{"compound": "Hf7Ti5Sb4As2", "space_group": "#38", "method": "r2SCAN", "net magnetization [Bohr magnetons per atom]": 0.11}
{"compound": "CaMnO3", "space_group": "Fddd", "method": "r2SCAN+U", "V/N [Å3/atom]": 11.9}